Formula & System & Functional & Remark & Result \\
\hline
Ta(NH2)(HF)F3* → Ta(NH2)F3* + HF* on the N-terminated ε-TaN(10-11) surface & - & RPBE//rev-vdW-DF2 & freeing the products takes more than this barrier; a reactant or product has no intact minimum; the top lies below the separated reactants or products & activation energy from the adsorbed reactant -0.02 eV \\
gaseous TiCl3(NHMe) & name: trichloro(methylamido)titanium & binary-encounter-Bethe (BEB) theory on Hartree-Fock orbitals with an ωB97M-V threshold & not checked against measurements; Hartree-Fock's electronic state may differ from DFT's & total electron impact ionisation cross-section at 10 eV 0.0134 Å²; total electron impact ionisation cross-section at 12 eV 0.258 Å²; total electron impact ionisation cross-section at 15 eV 1.67 Å²; total electron impact ionisation cross-section at 20 eV 5.63 Å²; total electron impact ionisation cross-section at 30 eV 11.1 Å²; total electron impact ionisation cross-section at 50 eV 15.7 Å² \\